DFT results

crystal & space group & system & method & density of states within about 0.2 eV of the Fermi level [states/eV per atom] & energy relative to the unstrained cell [meV/atom] & uniaxial stress, positive in tension [GPa] \\
\hline
GeSi6C & No. 160 & +2.4% uniaxial strain along [1-100] & GFN1-xTB (tight binding) & 0.103 & 2.617 & 1.619 \\